Computed values

| crystal | space group | case | functional | result |
|---|---|---|---|---|
| TiSnS4 | #156 | under biaxial strain of -3% in the (0001) plane | LDA | energy relative to the unstrained cell 20.66 meV/atom; mean in-plane stress, positive in tension -5.593 GPa |
| AuIn3As2Te2 | #115 | shear strain of +2.25% between the [110] and [001] directions | PBEsol | energy relative to the unstrained cell 1.280 meV/atom; shear stress 0.593 GPa |
| CdIn2SiO6 | #146 | under biaxial strain of +2.25% in the (0001) plane | r²SCAN+D4 | energy relative to the unstrained cell 14.32 meV/atom; mean in-plane stress, positive in tension 8.811 GPa |
| Sr2ZrTiO6 | #12 | under biaxial strain of -1.6% in the (001) plane | rMS-RPBEl | energy relative to the unstrained cell 6.709 meV/atom; mean in-plane stress, positive in tension -4.820 GPa |
| Sn5SSe3Te | #160 | uniaxial strain ε = -0.75% along [0001] | PBEsol | energy relative to the unstrained cell 0.257 meV/atom; uniaxial stress, positive in tension -0.382 GPa |
| WMo2Cr | #216 | under biaxial strain of -0.75% in the (001) plane | LAK | energy relative to the unstrained cell 3.112 meV/atom; mean in-plane stress, positive in tension -4.318 GPa |
| ScInAl2N4 | #115 | under biaxial strain of +2.4% in the (100) plane, other dimensions fixed | PBEsol | energy relative to the unstrained cell 16.85 meV/atom; mean in-plane stress, positive in tension 8.742 GPa |
| TiP2O6F2 | #164 | under biaxial strain of +0.75% in the (0001) plane | SevenNet-l3i5+D3(BJ) (machine-learned potential) | energy relative to the unstrained cell 1.025 meV/atom; mean in-plane stress, positive in tension 1.676 GPa |
| Ba2ScSbO6 | #225 | under biaxial strain of +2.25% in the (001) plane, other dimensions fixed | SCAN | energy relative to the unstrained cell 14.72 meV/atom; mean in-plane stress, positive in tension 7.464 GPa |
| Ta3P5 | #63 | under biaxial strain of +3% in the (010) plane | PET-MAD-S 1.6 (machine-learned potential) | energy relative to the unstrained cell 18.48 meV/atom; mean in-plane stress, positive in tension 5.346 GPa |
| Cd4Zn3S6Se | #160 | under biaxial strain of +0.5% in the (0001) plane | PBEsol | energy relative to the unstrained cell 0.378 meV/atom; mean in-plane stress, positive in tension 0.532 GPa |
| Ra2YMoO6 | #225 | under biaxial strain of -1.5% in the (001) plane | PET-MAD-S 1.6 (machine-learned potential) | energy relative to the unstrained cell 5.935 meV/atom; mean in-plane stress, positive in tension -4.155 GPa |
| CdI2-type silicon disulfide | #164 | uniaxial strain ε = -1% along [11-20] | optB88-vdW | energy relative to the unstrained cell 1.144 meV/atom; uniaxial stress, positive in tension -1.908 GPa |
| Sr2AsI | #166 | uniaxial strain ε = +1.5% along [1-100] | PBEsol | energy relative to the unstrained cell 1.163 meV/atom; uniaxial stress, positive in tension 0.721 GPa |
| In2Ga2AsP2Sb | #3 | under biaxial strain of +1% in the (100) plane | r2SCAN | energy relative to the unstrained cell 1.560 meV/atom; mean in-plane stress, positive in tension 0.963 GPa |
| RbTlCuAuI4 | #5 | uniaxial strain ε = +0.5% along [100] | rev-vdW-DF2 | energy relative to the unstrained cell 0.067 meV/atom; uniaxial stress, positive in tension 0.128 GPa |